DFT results

monoclinic MgY2HfO6(010) surface (P2_1/c, no. 14), thickness t = 8.5 Å / DFT (PBEsol) / CBM depth below vacuum 2.6 eV
HfTiPt2Se8 (C2), neutral Hf-on-Pt antisite (site 2 of 2), 36-atom cell, from the pure elements / HSE06+D3(BJ) (remark: doubtful: it includes the strain energy of another functional's geometry) / formation energy -3.4 eV
scandium oxybromide, neutral V_Br in a sheet, 24-atom cell, chemical potentials of the pure elements / DFT (PBEsol) / formation energy 3.7 eV
cubic Ti3Sn (Pm-3n, no. 223), neutral V_Ti, 32-atom simulation cell, Sn-rich chemical potentials / HSE06 hybrid DFT (remark: doubtful: it includes the strain energy of another functional's geometry) / formation energy 1.0 eV
KYO2 (P63/mmc) / HSE06 hybrid DFT / lattice parameter along the a axis 3.449 Å / cell length c 12.44 Å / density ρ 4.146 g cm⁻³ / average distance from each atom to its closest neighbor 2.423 Å / minimum nearest-neighbour distance 2.299 Å
orthorhombic YCu2Zn(100) surface (Pnma, no. 62), thickness t = 6.8 Å / r2SCAN meta-GGA / electronic density of states near the Fermi level (within about 0.2 eV) 0.503 states/eV per atom
rhombohedral SnZrCl6 (R-3, no. 148) / DFT (PBEsol) / lattice parameter along the a axis 6.498 Å / cell length c 17.92 Å
Sr3HfFe2O9 (P-3m1), neutral Fe vacancy, 45-atom cell, from the pure elements / HSE06 hybrid DFT (remark: doubtful: it includes the strain energy of another functional's geometry) / formation energy 9.3 eV
monoclinic HfSnPtSe6 (Cm, no. 8), neutral V_Se (next to 1 Hf and 2 Sn), 27-atom cell, chemical potentials of the pure elements / DFT-LDA (remark: doubtful: it includes the strain energy of another functional's geometry) / formation energy 1.8 eV
Ta5Nb4Pt, (110) film, about 9 Å thick ({110} on the underlying cubic axes) / BEEF-vdW / E_vac − EF 4.8 eV
triclinic W2CrTeO12 (P1, no. 1), neutral O_i, calculated in a cell of 32 atoms / r2SCAN meta-GGA / computed widest DOS gap near the Fermi level EF 0.420 eV / computed energy separation between the highest filled and lowest empty states 0.420 eV
tetragonal IrNi(001) surface (I4_1/amd, no. 141), thickness t = 11.2 Å / WC / electronic density of states near the Fermi level (within about 0.2 eV) 1.474 states/eV per atom
rutile hafnium oxide(001) surface, thickness t = 6.4 Å / HSE06@PBE / computed energy gap 5.8 eV; vs experimental value: bulk HfO2 (monoclinic, P21/c): band gap = 5.7 eV
CsRb3Au4 (R-3m), (11-20) surface, 11.5 Å film / PET-OMat-S (machine-learned potential) / surface energy σ 0.1 J m-2
NiAs-type magnesium telluride, Si_Mg, 4.17% Si-doped / vdW-DF-cx / computed widest DOS gap near the Fermi level EF 1.054 eV / computed energy separation between the highest filled and lowest empty states 1.054 eV; vs experimental value: undoped MgTe (phase not stated): band gap = 3.49 eV
rhombohedral Zr2V3Cr (R-3m, no. 166), Na_Zr, 1 out of 8 / r2SCAN meta-GGA / energy of substitution 3.6 eV
triclinic Nb5S2 (P-1, no. 2), neutral S_Nb (13-fold site), calculated in a cell of 28 atoms / r2SCAN meta-GGA / electronic density of states near the Fermi level (within about 0.4 eV) 0.653 states/eV per atom
tetragonal NbMoO4(100) surface (I-4m2, no. 119), thickness t = 7.9 Å / HSE06 hybrid DFT (remark: doubtful: it includes the strain energy of another functional's geometry) / surface energy σ 1.2 J m-2
rhombohedral ordered Mg0.2Cd0.2Hg0.6S (R3m, no. 160) / HSE06 hybrid DFT / computed lowest direct band-gap energy E_dir 1.095 eV
rhombohedral ordered CdAl0.5In1.5O4 (R-3m, no. 166) / DFT (PBEsol) / average electron effective mass 0.19 m_e
trigonal Hf4Ti2CN5 (P3m1, no. 156), neutral V_N (site 1 of 5), calculated in a cell of 48 atoms / mBEEF / electronic density of states near the Fermi level (within about 0.4 eV) 0.319 states/eV per atom
monoclinic ordered CdSe0.25Te0.5S0.25 (Pm, no. 6) / PET-OMAD-S (machine-learned potential) / Voigt–Reuss–Hill shear modulus 13.94 GPa / Hill-averaged Young's modulus 38.01 GPa / maximum zone-centre phonon frequency ω_max of the modelled cell 250.1 cm⁻¹ / energy relative to the composition-weighted average of Cd4SeTe3 and Cd4SeS3 in their Amm2 forms 24.09 meV/atom / Poisson's ratio (Voigt–Reuss–Hill average) 0.363 / longitudinal sound velocity vl (polycrystalline) 3.398 km s⁻¹
molybdenum ditelluride, vanadium substituting for Mo in a sheet, 1 out of 12 / rev-vdW-DF2 / E_vac − EF 5.0 eV
Zn6S4SeTe (Cm), neutral Se interstitial, 36-atom cell, from the pure elements / DFT (PBEsol) / formation energy 2.2 eV
monoclinic Au5Ag2(001) surface (C2/c, no. 15), thickness t = 11.2 Å / TM (remark: doubtful: it includes the strain energy of another functional's geometry) / surface energy σ 1.4 J m-2
rhombohedral Ca2RuZn3 (R-3m, no. 166), Zr_Ca, 1 out of 8 / BEEF-vdW / energy of substitution 0.2 eV
manganese orthogermanate, film with its surfaces parallel to the (010) planes, ~14 Å thick, outermost Mn replaced by Co / HSE06 hybrid DFT / magnetic moment 1.2 μ_B/atom
B8 aluminum phosphide(11-20) surface, thickness t = 10.7 Å / DFT-LDA / surface energy σ 1.1 J m-2
tetragonal Ag2CuTiS4 (I-42m, no. 121), neutral V_Ag, 40-atom cell, chemical potentials of the pure elements / r2SCAN meta-GGA / formation energy 1.3 eV
hexagonal LaPdCd(10-10) surface (P-62m, no. 189), thickness t = 13.2 Å / r2SCAN meta-GGA / E_vac − EF 2.9 eV
tetragonal Mg3Ge2 (P4_32_12, no. 96), In_Ge, 1 out of 16 / r2SCAN-L (remark: doubtful: it includes the strain energy of another functional's geometry) / energy of substitution 0.3 eV
orthorhombic Mn2Fe2Co3Ni9 (Pmm2, no. 25) / r2SCAN+rVV10 / ΔEf -0.1 eV atom⁻¹